Relaxed structures from a DFT study of Hf(NMe2)4 adsorbed on AlN(0001), with three F for every four top Al atoms

They can include metastable forms and reference structures, such as a clean host or a free molecule. Learned potentials proposed many of the starting structures, and made any amorphous part.

A slab (Al48C8F9H33HfN52), relaxed in r2SCAN+rVV10 with the first 57 atoms held:
151
Lattice="10.7517 0 0 -5.3759 9.3113 0 0 0 35" pbc="T T F"
H 1.787 0.009 5
H -0.885 1.552 5
H 1.787 3.095 5
H 7.163 3.113 5
H 4.49 4.655 5
H 1.787 6.216 5
H 7.163 6.198 5
H -0.885 7.759 5
H 1.787 9.302 5
N 7.169 0.002 6.022
N 4.48 1.552 6.022
N 9.854 1.552 6.023
N 1.793 3.105 6.023
N 7.169 3.102 6.022
N -0.896 4.656 6.022
N 4.478 4.656 6.023
N -3.583 6.209 6.022
N 1.793 6.206 6.023
N -0.898 7.759 6.023
N 4.48 7.759 6.022
N -3.583 9.309 6.023
Al 3.621 0.064 6.586
Al 0.896 1.552 6.617
Al 6.199 1.552 6.586
Al 3.621 3.04 6.586
Al -1.755 3.167 6.586
Al 0.823 4.655 6.586
Al 6.272 4.656 6.617
Al -1.755 6.144 6.586
Al 3.621 6.271 6.586
Al 0.896 7.759 6.617
Al 6.199 7.759 6.586
Al 3.621 9.248 6.586
N 3.584 0 8.481
N 8.96 0 8.481
N 0.896 1.552 8.481
N 6.272 1.552 8.481
N -1.792 3.104 8.481
N 3.584 3.104 8.481
N 0.896 4.656 8.481
N 6.272 4.656 8.481
N -1.792 6.207 8.481
N 3.584 6.207 8.481
N -4.48 7.759 8.481
N 0.896 7.759 8.481
Al 1.792 0 9.069
Al 7.168 0 9.069
Al -0.896 1.552 9.069
Al 4.48 1.552 9.069
Al 1.792 3.104 9.069
Al 7.168 3.104 9.069
Al -0.896 4.656 9.069
Al 4.48 4.656 9.069
Al -3.584 6.207 9.069
Al 1.792 6.207 9.069
Al -0.896 7.759 9.069
Al 4.48 7.759 9.069
N 1.804 0.003 10.936
N 7.145 0.015 10.945
N 1.789 6.205 10.943
N 7.169 6.194 10.939
N -0.896 7.765 10.944
N 4.453 7.752 10.911
N -0.886 1.551 10.962
N 4.487 1.561 10.979
N 1.795 3.082 10.953
N 7.164 3.121 10.961
N 4.492 4.643 10.977
N -0.886 4.662 10.961
Al 8.952 3.111 11.548
Al 6.249 7.758 11.467
Al 3.562 9.297 11.52
Al 3.595 0.003 11.581
Al 0.915 1.532 11.589
Al 6.281 1.579 11.614
Al 3.571 3.1 11.616
Al 0.924 4.64 11.559
Al 6.282 4.664 11.63
Al -1.793 6.223 11.552
Al 3.581 6.2 11.558
Al 0.893 7.761 11.565
N 6.191 7.756 13.28
N -1.77 3.118 13.431
N 0.937 4.619 13.438
N -1.79 6.226 13.443
N 3.578 6.202 13.427
N 0.899 7.758 13.424
N 3.545 9.289 13.376
N 0.903 1.463 13.498
N 6.307 1.618 13.527
N 3.537 3.099 13.52
N -1.781 9.309 13.473
N 6.311 4.714 13.558
Al 9.821 1.502 13.893
Al -0.855 4.681 13.899
Al 1.8 6.212 14.046
Al -3.574 6.363 14.028
Al 4.454 7.759 13.983
Al -3.571 9.152 14.03
Al 4.492 1.564 14.083
Al 4.46 4.671 14.081
Al -0.862 7.764 14.11
Al 1.784 9.302 14.06
Al 1.731 3.047 14.194
Al 7.24 3.166 14.223
F -3.241 7.756 15.288
F 9.54 1.509 15.599
F -0.659 4.678 15.617
F 4.733 7.864 15.631
F 1.843 6.154 15.709
F 1.861 9.272 15.722
F 4.471 1.557 15.757
F 4.465 4.647 15.754
F -0.704 7.678 15.761
H 2.546 0.924 16.008
H -2.605 5.591 15.991
H 0.745 0.581 16.051
N 1.282 2.677 16.108
N 7.656 3.506 16.153
H 6.369 5.236 16.222
C 1.557 1.236 16.383
C 7.398 4.942 16.459
H 6.907 1.658 16.923
H 2.006 4.516 16.921
Hf -0.903 3.081 17.042
H 3.152 3.178 17.03
C 6.824 2.724 17.122
H 5.773 3.007 17.055
C 2.098 3.448 17.102
H 8.788 0.137 17.328
H 0.212 5.982 17.37
H 1.623 1.056 17.459
H 7.53 5.137 17.527
H 7.161 2.932 18.146
H 1.759 3.216 18.119
C 9.361 0.241 18.245
H 4.785 8.799 18.224
C -0.347 5.872 18.296
H -1.133 6.639 18.293
N -0.841 1.584 18.411
N -0.916 4.536 18.453
H 0.33 6.094 19.133
H 3.325 9.31 19.089
H 0.71 0.918 19.68
C -0.115 1.648 19.669
C -1.626 4.459 19.718
H 0.305 2.639 19.838
H -2.441 5.199 19.754
H 8.694 3.47 19.872
H -0.766 1.399 20.518
H -0.961 4.681 20.564

A slab (Al48C8F9H33HfN52), relaxed in r2SCAN+rVV10 with the first 57 atoms held:
151
Lattice="10.7517 0 0 -5.3759 9.3113 0 0 0 35" pbc="T T F"
H 1.787 0.009 5
H -0.885 1.552 5
H 1.787 3.095 5
H 7.163 3.113 5
H 4.49 4.655 5
H 1.787 6.216 5
H 7.163 6.198 5
H -0.885 7.759 5
H 1.787 9.302 5
N 7.169 0.002 6.022
N 4.48 1.552 6.022
N 9.854 1.552 6.023
N 1.793 3.105 6.023
N 7.169 3.102 6.022
N -0.896 4.656 6.022
N 4.478 4.656 6.023
N -3.583 6.209 6.022
N 1.793 6.206 6.023
N -0.898 7.759 6.023
N 4.48 7.759 6.022
N -3.583 9.309 6.023
Al 3.621 0.064 6.586
Al 0.896 1.552 6.617
Al 6.199 1.552 6.586
Al 3.621 3.04 6.586
Al -1.755 3.167 6.586
Al 0.823 4.655 6.586
Al 6.272 4.656 6.617
Al -1.755 6.144 6.586
Al 3.621 6.271 6.586
Al 0.896 7.759 6.617
Al 6.199 7.759 6.586
Al 3.621 9.248 6.586
N 3.584 0 8.481
N 8.96 0 8.481
N 0.896 1.552 8.481
N 6.272 1.552 8.481
N -1.792 3.104 8.481
N 3.584 3.104 8.481
N 0.896 4.656 8.481
N 6.272 4.656 8.481
N -1.792 6.207 8.481
N 3.584 6.207 8.481
N -4.48 7.759 8.481
N 0.896 7.759 8.481
Al 1.792 0 9.069
Al 7.168 0 9.069
Al -0.896 1.552 9.069
Al 4.48 1.552 9.069
Al 1.792 3.104 9.069
Al 7.168 3.104 9.069
Al -0.896 4.656 9.069
Al 4.48 4.656 9.069
Al -3.584 6.207 9.069
Al 1.792 6.207 9.069
Al -0.896 7.759 9.069
Al 4.48 7.759 9.069
N 1.803 0.004 10.933
N 7.145 0.016 10.946
N 1.786 6.204 10.944
N 7.169 6.193 10.938
N -0.894 7.764 10.944
N 4.45 7.752 10.91
N -0.885 1.551 10.963
N 4.487 1.563 10.979
N 1.795 3.083 10.954
N 7.163 3.12 10.961
N 4.492 4.644 10.978
N -0.886 4.66 10.963
Al 8.949 3.11 11.548
Al 6.247 7.757 11.459
Al 3.561 9.297 11.522
Al 3.595 0.004 11.572
Al 0.917 1.534 11.588
Al 6.281 1.578 11.619
Al 3.57 3.101 11.62
Al 0.923 4.638 11.566
Al 6.282 4.663 11.631
Al -1.792 6.224 11.55
Al 3.577 6.199 11.558
Al 0.896 7.761 11.569
N 6.189 7.756 13.27
N -1.776 3.114 13.431
N 0.932 4.613 13.447
N -1.789 6.228 13.441
N 3.571 6.201 13.425
N 0.903 7.76 13.429
N 3.548 9.289 13.379
N 0.91 1.463 13.496
N 6.306 1.618 13.533
N 3.537 3.102 13.527
N -1.784 9.309 13.458
N 6.312 4.716 13.56
Al 9.826 1.503 13.888
Al -0.863 4.677 13.897
Al -3.575 6.367 14.017
Al 4.453 7.754 13.974
Al -3.569 9.148 14.011
Al 4.486 1.559 14.078
Al 4.46 4.676 14.08
Al 1.794 6.208 14.058
Al -0.861 7.771 14.099
Al 1.788 9.304 14.076
Al 1.729 3.042 14.214
Al 7.238 3.167 14.231
F -3.239 7.759 15.276
F 9.606 1.518 15.598
F -0.718 4.662 15.617
F 4.752 7.817 15.621
F 4.444 1.514 15.749
F 1.816 6.138 15.718
F 1.909 9.293 15.733
F 4.474 4.683 15.751
F -0.703 7.737 15.751
H 0.787 0.57 15.987
H -2.649 5.593 15.953
N 1.289 2.668 16.14
H 2.566 0.923 16.181
N 7.636 3.507 16.171
H 6.358 5.236 16.321
C 1.54 1.226 16.433
C 7.4 4.943 16.485
H 6.834 1.685 16.947
H 5.686 3.04 16.925
H 3.223 3.14 16.928
H 2.063 4.482 16.96
C 6.724 2.756 17.095
Hf -0.922 3.079 17.066
C 2.18 3.411 17.093
H -0.972 6.249 17.334
H 4.466 9.215 17.274
H 1.452 1.034 17.509
H 7.611 5.147 17.542
H 6.973 3.007 18.131
H 1.923 3.14 18.12
C 9.405 0.189 18.223
H 0.53 6.349 18.22
H 3.008 9.099 18.233
C -0.492 5.951 18.258
N 9.396 1.635 18.425
N -0.48 4.503 18.445
H 4.591 9.008 19.029
H -1.012 6.438 19.095
H 7.767 1.459 19.744
C 8.768 1.911 19.709
C 0.166 4.213 19.717
H 1.165 4.668 19.745
H 8.662 2.981 19.885
H 0.277 3.141 19.879
H 9.346 1.479 20.538
H -0.403 4.631 20.559

A slab (Al48F9H9N48), relaxed in r2SCAN+rVV10 with the first 57 atoms held:
114
Lattice="10.7517 0 0 -5.3759 9.3113 0 0 0 28" pbc="T T F"
H 1.787 0.009 5
H -0.885 1.552 5
H 1.787 3.095 5
H 7.163 3.113 5
H 4.49 4.655 5
H 1.787 6.216 5
H 7.163 6.198 5
H -0.885 7.759 5
H 1.787 9.302 5
N 7.169 0.002 6.022
N 4.48 1.552 6.022
N 9.854 1.552 6.023
N 1.793 3.105 6.023
N 7.169 3.102 6.022
N -0.896 4.656 6.022
N 4.478 4.656 6.023
N -3.583 6.209 6.022
N 1.793 6.206 6.023
N -0.898 7.759 6.023
N 4.48 7.759 6.022
N -3.583 9.309 6.023
Al 3.621 0.064 6.586
Al 0.896 1.552 6.617
Al 6.199 1.552 6.586
Al 3.621 3.04 6.586
Al -1.755 3.167 6.586
Al 0.823 4.655 6.586
Al 6.272 4.656 6.617
Al -1.755 6.144 6.586
Al 3.621 6.271 6.586
Al 0.896 7.759 6.617
Al 6.199 7.759 6.586
Al 3.621 9.248 6.586
N 3.584 0 8.481
N 8.96 0 8.481
N 0.896 1.552 8.481
N 6.272 1.552 8.481
N -1.792 3.104 8.481
N 3.584 3.104 8.481
N 0.896 4.656 8.481
N 6.272 4.656 8.481
N -1.792 6.207 8.481
N 3.584 6.207 8.481
N -4.48 7.759 8.481
N 0.896 7.759 8.481
Al 1.792 0 9.069
Al 7.168 0 9.069
Al -0.896 1.552 9.069
Al 4.48 1.552 9.069
Al 1.792 3.104 9.069
Al 7.168 3.104 9.069
Al -0.896 4.656 9.069
Al 4.48 4.656 9.069
Al -3.584 6.207 9.069
Al 1.792 6.207 9.069
Al -0.896 7.759 9.069
Al 4.48 7.759 9.069
N -0.875 1.528 10.935
N 4.501 4.681 10.935
N -3.561 6.211 10.93
N 4.44 7.76 10.931
N -3.561 9.308 10.93
N 7.15 0.024 10.981
N 4.485 1.557 10.958
N 1.773 3.093 10.957
N 7.149 3.115 10.957
N -0.891 4.65 10.958
N 1.774 6.183 10.982
N -0.873 7.759 10.955
Al 3.585 3.131 11.499
Al 8.961 3.077 11.499
Al 6.247 7.76 11.467
Al 8.947 0.005 11.586
Al 0.909 1.516 11.573
Al 6.256 1.582 11.636
Al 0.88 4.626 11.636
Al 6.285 4.692 11.573
Al -1.77 6.213 11.566
Al 3.571 6.203 11.586
Al 0.914 7.76 11.613
Al -1.77 9.305 11.566
N 8.955 3.018 13.328
N 3.579 3.19 13.329
N 6.198 7.759 13.28
N 8.946 0.02 13.472
N 0.946 1.434 13.468
N 6.321 4.773 13.469
N -1.749 6.214 13.461
N 3.571 6.188 13.473
N 0.949 7.759 13.489
N -1.748 9.303 13.462
N 6.21 1.668 13.605
N 0.834 4.539 13.606
Al -0.864 1.545 14.04
Al 4.332 1.641 14.044
Al 1.869 2.958 14.048
Al 7.244 3.25 14.046
Al -1.044 4.565 14.046
Al 4.512 4.663 14.041
Al -3.542 6.378 14.013
Al 4.462 7.76 14.019
Al -3.542 9.14 14.014
Al 7.165 0.041 14.144
Al 1.789 6.166 14.145
Al -0.83 7.758 14.12
F 2.891 1.884 15.3
F -2.486 4.322 15.3
F -3.2 7.76 15.271
F -0.608 2.098 15.612
F 4.766 4.117 15.616
F 4.764 7.762 15.656
F 7.257 0.258 15.785
F 1.884 5.948 15.786
F -0.646 7.749 15.767

The free adsorbate (C8H24HfN4), relaxed in r2SCAN+rVV10:
37
C8H24HfN4
Hf 0.012 0.027 -0.006
C -2.711 -1.089 -1.041
N -1.805 0.032 -0.925
C -2.375 1.243 -1.479
H -3.663 -0.9 -0.521
H -2.954 -1.307 -2.091
H -2.27 -1.989 -0.605
H -2.591 1.136 -2.553
H -1.686 2.085 -1.362
H -3.32 1.514 -0.984
C -0.747 2.264 1.785
N 0.316 1.816 0.909
C 1.397 2.77 0.825
H -1.175 3.223 1.454
H -1.568 1.536 1.806
H -0.402 2.398 2.821
H 2.175 2.407 0.152
H 1.856 2.953 1.808
H 1.051 3.743 0.445
C 0.318 -2.86 0.889
N 0.089 -1.503 1.341
C -0.018 -1.429 2.78
H 0.428 -2.894 -0.2
H -0.514 -3.528 1.16
H 1.233 -3.288 1.326
H -0.177 -0.397 3.104
H -0.856 -2.033 3.159
H 0.893 -1.795 3.277
C 1.367 -0.385 -2.859
N 1.435 -0.28 -1.421
C 2.775 -0.509 -0.917
H 1.685 -1.379 -3.211
H 0.345 -0.217 -3.203
H 2.018 0.352 -3.352
H 3.154 -1.504 -1.193
H 3.49 0.234 -1.3
H 2.795 -0.447 0.178
